Crystal; Space group; System; Theory; Remark; Result
RuF5 adsorbed on Ru(0001) precovered with 15.7 Zn per nm²; -; 1.02 nm² cell; r²SCAN+rVV10//rev-vdW-DF2; "the same calculation in rev-vdW-DF2 missed its lab check on clean surfaces; an adsorbed state may be short-lived; it may split as it lands"; "adsorption energy (negative if bound) -3.39 eV; change in adsorption energy from the clean surface (positive if weaker) 1.53 eV"
α-cristobalite SiO2(101) surface with 4.9 single silanol groups per nm²; -; "band of the Si-O stretch of OH bonded to Si (mixed with the bend of OH bonded to Si; motion of the slab's own bonds; 6 modes per cell) at the reacting site before the step O-H* + Mo(NMe2)4 → O-Mo(NMe2)3* + HNMe2, 1.6 nm² supercell"; DFT (PBEsol); not checked against measurements; infrared intensity (per cell, field normal to the surface) 400 km/mol
nitrided SiO2/4H-SiC (polar faces); -; "O atom (bonded to 1 C at 1.42 Å and 1 Si at 1.62 Å with an angle of 138°; 3.0 Å from the defect's centre; 0.6 Å into the amorphous SiO2 from the interface at the C face (000-1) of 4H-SiC) at interstitial H (charge +1; 0.2 Å into the amorphous SiO2 from the interface at the C face (000-1) of 4H-SiC) in a stack"; PBEsol ΔSCF on HSE06 geometries; "atoms' shifts narrowly missed their lab check; one small model of the interface"; "core-level O 1s binding-energy shift (relative to the same atom without the defect) 0.46 eV; initial-state part of the O 1s shift (relative to the same atom without the defect) 0.49 eV; final-state (screening) part of the O 1s shift (relative to the same atom without the defect) -0.03 eV"
Ti2AlC; P63/mmc, #194; Cl at a vacancy trap on the Al sublattice, Cl coordination: 6 Ti + 6 Al; PBEsol on rescaled r²SCAN geometries; not checked against measurements; "binding energy of interstitial Cl to the vacancy (positive if they attract, without zero-point energy) 3.59 eV; binding energy of interstitial Cl to the vacancy (positive if they attract, with zero-point energy from r2SCAN) 3.61 eV"
thermal ALD of CuAl2 on Al/Cu-terminated θ-CuAl2(101) from Cu(hfac)(vtms), then Al(C2H5)3; -; doses: 10 Pa for 2 s then 100 Pa for 10 s, with 5 s purges, hfac: hexafluoroacetylacetonate, vtms: vinyltrimethylsilane, SiC5H12; a mean-field microkinetic model on optB88-vdW//rev-vdW-DF2 (worse than guessing on published processes); "this model missed its lab check; the precursor already loosens a ligand as it lands; the model has no sink for the precursor's carbon, so any that stays limits growth; saturation is unsure, as dense layers rebuild the surface; no growth of CuAl2, with solid C favoured; that may be false, as this functional puts deposition too far uphill; the co-reactant alone keeps depositing its own metal"; "net Al growth per cycle (200 °C) 0.00 atoms/nm²; net Cu growth per cycle (200 °C) 0.00 atoms/nm²; net Al growth per cycle (300 °C) 0.00 atoms/nm²; net Cu growth per cycle (300 °C) 0.00 atoms/nm²; net Al growth per cycle (400 °C) 0.00 atoms/nm²; net Cu growth per cycle (400 °C) 0.00 atoms/nm²"
4H-silicon carbide; P63mc, #186; point defect Al_i, 4H phase, defects with charge +1, ignoring phonon scattering by free carriers, mean over crystal directions; HSE06 (partly with r²SCAN force constants) + T-matrix and Boltzmann transport; "the same calculation in r2SCAN missed its lab check on dopants that give free carriers; the defect's scattering is probably a little low; from a small supercell, whose images affect the defect strongly"; "threshold defect concentration (lowering the lattice thermal conductivity at 300 K by 10%) 4.4e+18 cm⁻³; threshold defect concentration (lowering the lattice thermal conductivity at 300 K by 50%) 7.4e+19 cm⁻³"
gaseous NMe2; -; name: dimethylaminyl radical; binary-encounter-Bethe (BEB) theory on G0W0 levels//ωB97X-D3(BJ); not checked against measurements; "total electron-impact ionization cross section at 70 eV 8.22 Å²; total electron-impact ionization cross section at 100 eV 8.05 Å²; total electron-impact ionization cross section at 200 eV 6.43 Å²; total electron-impact ionization cross section at 500 eV 3.79 Å²; total electron-impact ionization cross section at 1000 eV 2.30 Å²"
amorphous oxide with a metal composition of In:Ga:Zn = 3:2:1; -; "O atom (bonded to 2 Ga and 1 Zn; 3.52 Å from the defect) at interstitial H (charge +1; as a hydroxyl; nearest metals Ga at 2.4 Å, Zn at 2.5 Å, Ga at 2.8 Å, Zn at 2.9 Å and Ga at 3.1 Å)"; LAK on r²SCAN geometries; "such values missed their lab check; a learned potential made the glass"; quadrupole coupling C_Q of ¹⁷O 5.37 MHz
quartz-type germania; -; Al_Ge–Va_O complex, charge 0, spin 1/2, about C1 symmetry, nucleus: O with 2 Ge at 1.74 to 1.75 Å, 3.32 Å from the atom with the most spin; hybrid DFT (HSE06); -; net p spin on the atom (in its PAW sphere) 0.003 electrons
an extra Au atom in amorphous InGaZnO4; -; Fermi level at mid-gap; r²SCAN+rVV10 on r²SCAN geometries; "not checked against measurements; a learned potential made the glass"; most stable charge state 1 e
gaseous SeCl(NHtBu); -; name: (tert-butylamido)chloroselenium; binary-encounter-Bethe (BEB) theory on G0W0 levels//ωB97X-D3(BJ); not checked against measurements; electron energy at the peak of the ionization cross section 70 eV
amorphous Na2Si2O5; -; one H2O molecule, at one cell's lowest site, centred 1.42 Å from the nearest atom of the undisturbed glass, closest contact H to O 1.56 Å; r²SCAN+rVV10; "not checked against measurements; a learned potential made the glass; bonds of the glass change; for the intact gas, which may also react with the glass"; "solution energy (from the free gas, negative if bound) -1.39 eV; zero-point correction to the solution energy 0.11 eV"
bond-breaking step MoBr4* → MoBr3* + Br* on hydrogen-precovered molybdenum (110), 10.7 H nm⁻²; -; 1.12 nm² surface supercell; r²SCAN+rVV10//rev-vdW-DF2; "the same calculation in rev-vdW-DF2 missed its lab check on clean surfaces' barriers; any barrier to entering the layer is left out"; energy of the transition state relative to the gas-phase reactant -4.41 eV
CH3NC(CH3)(O)O(ads) → CH3NC(CH3)O(ads) + O(ads) on the Cu(111) surface; -; -; harmonic transition-state theory on RPBE//rev-vdW-DF2; -; "log10 of the forward rate constant in s⁻¹ (200 °C) 12.3; log10 of the forward rate constant in s⁻¹ (300 °C) 12.4; log10 of the forward rate constant in s⁻¹ (400 °C) 12.5; log10 of the backward rate constant in s⁻¹ (300 °C, per site at unit coverages) -2.3"
gas-phase proton-transfer reaction MoO(CH3O)Cl3 + CH3OH → MoO(CH3O)2Cl2 + HCl; -; -; transition-state theory with Eckart tunneling on r²SCAN-D4//ωB97X-D3(BJ); the same calculation in ωB97M-V missed its lab check on rates; "log10 of the rate constant in cm³ molecule⁻¹ s⁻¹ (100 °C, high-pressure limit) -13.3; log10 of the rate constant in cm³ molecule⁻¹ s⁻¹ (200 °C, high-pressure limit) -13.6; log10 of the rate constant in cm³ molecule⁻¹ s⁻¹ (300 °C, high-pressure limit) -13.7; log10 of the rate constant in cm³ molecule⁻¹ s⁻¹ (400 °C, high-pressure limit) -13.8"
amorphous oxide with a metal composition of In:Ga:Zn = 1:3:6; -; interstitial H (charge +1); DFT (r2SCAN); "not checked against measurements; a learned potential made the glass; with the core hole its sign may differ; some sites aren't minima in HSE06; some sites include a lasting rearrangement of the glass"; scatter (1σ) of the initial-state O 1s binding-energy shift (among 31 sites, each averaged over the O other than a hydroxyl's within 4 Å of the defect, relative to the same atoms without it) 0.08 eV
gallium nitride (GaN); -; Li_Ga–F_i complex, net magnetization 1 μB (q = -2), 0 μB (q = -3); HISS; "the pair isn't bound at some charges; such values missed their lab check"; "relaxation energy (charge -2, from the geometry of charge -3) 1.08 eV; Huang Rhys factor (charge -2, from the geometry of charge -3) 29; effective phonon energy (charge -2, along the -2/-3 configuration coordinate) 35 meV; relaxation energy (charge -3, from the geometry of charge -2) 1.10 eV; Huang Rhys factor (charge -3, from the geometry of charge -2) 27; effective phonon energy (charge -3, along the -2/-3 configuration coordinate) 38 meV"
reaction Si3H8* → SiH3SiH2SiH2* + H* on Si-terminated PtSi(011) (axes b < a < c) precovered with 3.8 CH3 per nm²; -; 1.58 nm² surface supercell; optB88-vdW//rev-vdW-DF2; "the same calculation in rev-vdW-DF2 missed its lab check on clean surfaces' barriers; any barrier to entering the layer is left out"; energy of the transition state relative to the gas-phase reactant -0.19 eV
m-hafnia; -; substitutional vanadium on the hafnium site, charge -2, spin 3/2, about C1 symmetry, nucleus: Hf with 7 O at 2.01 to 2.27 Å, 3.11 Å from the atom with the most spin; DD-PBE0 on HSE06 geometries; -; net spin on the atom (in its Voronoi cell) 0.005 electrons
zinc-blende InP; F-43m; P on In's site next to Se on P's site, charge +1, C3v symmetry, local vibrational mode: the 2nd highest of 5; PBEsol at r²SCAN's lattice; may lie within the host's longitudinal optical band; harmonic wavenumber (64-site cell, one k-point) 354 cm-1
water-phase oxidation of Si-H in SiH(NH2)2-H, a model cluster for hydrogen-rich nitride or for polysilazane, by H2O2; -; reactants plus 3 explicit H2O, etchant conc. 1 M, multistep oxidative route; ωB97M-V/SMD//B3LYP-D4; "this method missed its lab check; probably too high, as this functional overestimates saddles with a long O-O bond"; Gibbs energy of the fifth transition state relative to the separated reactants (H-O forms, Si-H breaks and O-O breaks, 25 °C) 21.0 kJ/mol
rutile tin dioxide; P42/mnm, #136; point defect W_Sn, charge +1, spin 1/2, about D2h symmetry, nucleus: W with 6 O at 1.95 to 1.99 Å, part of the defect and with the most spin; DD-PBE0 on HSE06 geometries; "transition-metal guests' couplings missed their lab check; sensitive to the k-mesh; much of the isotropic part may be the PAW potential's error; the PAW potential made test molecules' isotropic parts too large; the orbital term is left out, and may be large; the isotropic part lacks core polarization"; isotropic ¹⁸³W hyperfine coupling a -126 MHz
gas-phase proton-transfer reaction Al(C2H5)2F + HF → Al(C2H5)F2 + C2H6; -; -; PBE0-D3(BJ)//ωB97X-D3(BJ); the same calculation in ωB97M-V missed its lab check on activation energies; activation enthalpy at 298 K (from separated reactants, singlet path) -30.5 kJ/mol
a free-standing (001) film of 6 cation layers cut from monoclinic (P21/c) Hf0.5Zr0.5O2; -; Hf and Zr in alternate planes, 2×1 cell, bare, doped with 2 Dy for Hf and 1 O vacancy per 53 Å² cell, dopants in the middle layers; LDA on r²SCAN+rVV10 geometries; "not checked against measurements; its sign can depend on which middle layer the dopants took"; change on doping in the vacuum-level step (face with the higher vacuum level before doping minus face with the lower vacuum level before doping) -0.57 eV
clean Pt(111); -; ordered monolayer of the phosphonic acid C18H39O3P (R-PO(OH)2 → RPO3* + H2, R = octadecyl), molecules packed at 5 per nm², 1 to a cell; rev-vdW-DF2; not checked against measurements; "reaction energy per molecule (from the uncoated surface and the gas, negative if favourable) -1.18 eV; reaction energy per area (from the uncoated surface and the gas, negative if favourable) -5.9 eV/nm²; work function of the uncoated surface 5.99 eV"
CoSi2; Fm-3m; added S atom, having taken the site of one Co, which it pushed off; DFT (PBEsol); "not checked against measurements; probably only metastable against splitting into two defects"; "formation energy relative to that of S's most stable site (extreme Co-rich limit, where a native defect costs no energy) 1.13 eV; formation energy relative to that of S's most stable site (extreme Si-rich limit, where a native defect costs no energy) 1.42 eV; formation energy relative to that of S's most stable site (chemical potentials midway between their two extremes) 0.99 eV"
AlN(10-10), outermost Al atoms each bonded to one NH2, outermost N atoms each bonded to one H; -; "reaction N-AlMe(OiPr)* + NH2 → N-Al(NH2)(OiPr)* + Me (ligand's substitution by a radical; following N-H* + AlMe2(OiPr) → N-AlMe(OiPr)* + CH4; the grafted Al is bonded to one N and one NH2 of the surface), surface cell area 0.93 nm²"; rev-vdW-DF2//r²SCAN+rVV10; not checked against measurements; "activation barrier (from the adsorbed state) 1.08 eV; transition-state energy (relative to the separated reactants) 0.66 eV; reverse barrier (from the adsorbed products) 2.08 eV"
β-Si3N4(0001) surface with 6.0 NH2/nm² and 6.0 NH/nm²; -; reaction N-H* + SiH3Cl → N-SiH3* + HCl (first ligand exchange), 1.50 nm² surface cell; transition-state theory on r²SCAN+rVV10; "this method missed its lab check on barriers; the products lie above the transition state"; "log10 of the rate constant of crossing the barrier in s⁻¹ (from an intermediate, 300 °C) 8.6; log10 of the rate constant of crossing the barrier in s⁻¹ (from an intermediate, 400 °C) 9.2"
HfZrO4; Pc; Mg on Hf's site next to a vacancy of O, polar orthorhombic phase, Hf and Zr in alternate (001) planes, charge +1, spin 1/2, on the O site with 2 Hf and 1 Zr at a mean 2.11 Å, about C1 symmetry, nucleus: O with 2 Zr at 2.15 to 2.26 Å and 1 Mg at 2.21 Å, with the most spin; hybrid DFT (HSE06); this charge is never the stable one; "principal ¹⁷O hyperfine value (smallest in size) 77.2 MHz; principal ¹⁷O hyperfine value (middle in size) 78.8 MHz; principal ¹⁷O hyperfine value (largest in size) -295 MHz; core-polarization part of the isotropic ¹⁷O hyperfine coupling 106 MHz"
TiSi2O6 with an amorphous structure; -; one Ar atom, lowest-energy interstitial site of one cell, centre 2.72 Å from the nearest pristine host atom, shortest contact with the host Ar···O 2.95 Å, static configuration; r²SCAN+rVV10; "a learned potential made the glass; bonds of the glass change; counted from a lower form of the glass"; "Bader charge of Ar 0.00 e; largest displacement of an atom of the glass 0.76 Å; strain energy of the glass 0.06 eV"
(100)-oriented ZrN with a clean surface; -; etch step CHF3(g) → CHF2 (on 2 Zr) + F (on 1 Zr) (CHF3 breaking its C-F bond), surface unit cell of 1.36 nm²; r²SCAN+rVV10; its electronic state is in doubt; "F-C distance at the transition state (a bond that the reaction breaks) 1.70 Å; lower bound on the transition state's imaginary frequency 761 cm-1"
iridium monosilicide (IrSi); Pnma, #62; unsupported (101) film with a thickness of 1.66 nm, made, atomic layers: 24, termination: Ir on Si (both surfaces), as-cut outer layer spacing: 0.21 Å; RPBE on rescaled r²SCAN geometries; functionals differ widely on its moments; density of states at the Fermi level 0.427 states/(eV atom)